Within DFT-HSE06, the (010) surface of YHfNi2Al4 [Amm2] (8.1 Å film) (remark: doubtful: it includes the strain energy of another functional's geometry) is found to have a specific surface energy of 1.9 J/m^2. Within MACE-MPA-0 (machine-learned potential), Co4PtNi15 [P4/mmm] is found to have an incompressibility of 222 GPa. A nanosheet of PtS2 (platinum disulfide) [R-3m] (N = 2 layers) was studied in SCAN, where its ionization potential (IP) equals 6.2 eV. Within DFT-r2SCAN, Ga3Al2Zn2Ba [Cm] is found to have a formation energy of -0.2 eV/atom. A B-on-Ge substitution (BGe) (site 2 of 2) in SiGe2N4 [P21/m] (1/8 substitution) was studied in DFT-r2SCAN (remark: doubtful: the moment doesn't fit the electron count, so bands are partly filled on this k-mesh), where its computed widest band gap in the vicinity of the Fermi level equals 3.328 eV and its computed energy gap between occupied and unoccupied states equals 0.000 eV. The (11-20) surface of Pd2AsTe [P-6m2] (7.9 Å film) was studied in WC (remark: doubtful: it includes the strain energy of another functional's geometry), where its specific surface energy equals 0.7 J/m^2. Within DFT-HSE06, a Li-on-Mg substitution (LiMg) (next to 8 Mg and 6 Zn) in Zn3Mg4 [R-3] (1/16 substitution) is found to have a near-Fermi-level density of states (DOS, window half-width ≈ 0.4 eV) of 0.266 states/eV per atom. In the lab, ZnTe (cubic, F-43m) shows a band gap of 2.28 eV (300 K, direct). ZnTe (zinc telluride) [R-3m] was studied in sX-LDA, where its computed bandgap energy equals 1.5 eV.